- Mn2AuAl (space group Pmmm), -0.75% biaxial strain in the (001) plane: PET-OMat-S (machine-learned potential) volume 15 Å³/atom
- SrZrNi4Si4 (space group P4mm, No. 99): DFT-r2SCAN density of states within about 0.2 eV of the Fermi level 0.583 states/eV per atom
- BeHfSi (space group P6_3/mmc, No. 194): WC energy of formation -0.7 eV/atom
- Ti5MoN6 (space group C2/m, No. 12): SCAN theoretical band gap 0.0 eV
- Li4CaCdGe2 (space group R-3m), -2% biaxial strain in the (0001) plane: SevenNet-0 (machine-learned potential) energy relative to the unstrained cell 3.178 meV/atom, mean in-plane stress, positive in tension -1.391 GPa
- ScTaO4 (space group P-4m2, No. 115): HSEsol theoretical band gap 4.0 eV
- HfZrTi2N4 (space group R3m, No. 160), +3% (0001) biaxial strain, out-of-plane dimension fixed: DFT-PBE mean distance to the nearest neighbour 2.235 Å, shortest distance from Zr to its first shell of neighbours 2.292 Å, longest distance from Zr to its first shell of neighbours 2.336 Å
- Na3As-type Rb3As, biaxial ε_∥ = +1%, (0001) plane: DFT-PBE (remark: without LO-TO splitting) top optical phonon 96 cm-1
- HfWO5 (space group Pmma), at 2.5 GPa: DFT-PBEsol volume 12 Å³/atom
- Ti3W3C2N4 (space group P3m1, No. 156): MACE-MPA-0 (machine-learned potential) shear modulus (Hill average) 80.71 GPa, Young's modulus (Hill average) 220.7 GPa, elastic constant C11 400.2 GPa, elastic constant C12 260.6 GPa, elastic constant C13 208.8 GPa, elastic constant C33 350.2 GPa
- NiO, sheet: DFT-PBEsol work function 4.9 eV
- ZnS (space group P3m1), -3.6% uniaxial strain along [0001], other dimensions held: SevenNet-0 (machine-learned potential) energy relative to the unstrained cell 10.52 meV/atom, uniaxial stress, positive in tension -4.653 GPa
- PbZnSSe (space group P3m1, No. 156): PBE0@PBE (remark: doubtful: the step to a band edge, which was taken from another method's bands, may not hold here) theoretical smallest direct gap 1.130 eV
- GaNbS4 (space group P2/m): PBE+D3(BJ) energy of formation -0.8 eV/atom
- Pb2TiNbO6 (space group P4/mmm, No. 123), +1.5% shear, axes [100] and [001]: DFT-PBEsol mean distance to the nearest neighbour 2.128 Å, shortest distance from Nb to its first shell of neighbours 1.991 Å, longest distance from Nb to its first shell of neighbours 2.004 Å
- WMoN2 (space group P3m1, No. 156): DFT-PBEsol energy of formation -0.5 eV/atom